DFT results

hexagonal Sr-Mg-Pd compound SrMgPd [P-62m, hexagonal]
functional: DFT (r2SCAN)
wavelength of the dip in R(λ): 400 nm
reflectance at the dip: 42 %

Sc3Pd2PtGa3 [P-62m]
functional: DFT (r2SCAN)
wavelength of the dip in R(λ): 440 nm
reflectance at the dip: 44 %

TiAg2Zn4 [Cmmm]
functional: DFT (r2SCAN)
wavelength of the dip in R(λ): 520 nm
reflectance at the dip: 61 %

rhombohedral nickel aluminum silicide Ni4Al3Si [R3, rhombohedral]
functional: DFT (r2SCAN)
wavelength of the dip in R(λ): 650 nm
reflectance at the dip: 44 %